First-principles data

[r2SCAN] pseudobrookite-type Al2TiO5, +2% uniaxial strain along [001]: harmonic average of the effective mass of holes over crystal directions = 1.096 m0, strain energy = 2.667 meV per atom, uniaxial stress σ (positive in tension) = 4.308 GPa